crystal & system & theory & Si–C separation for the bond created by the reaction [angstrom] & Si–C Mayer BO (bond made in the reaction) \\
\hline
the product complex of the gas-phase reaction Al(CH3)3 + Si(OH)3(Si(OH)3) → Al(Si(OH)3)(CH3)2 + Si(OH)3(CH3) & singlet; second reactant: a molecular model of an oxygen vacancy, which is an Si-Si bond; surface modeled: silica & ωB97X-D3(BJ) & 1.84 & 1.21 \\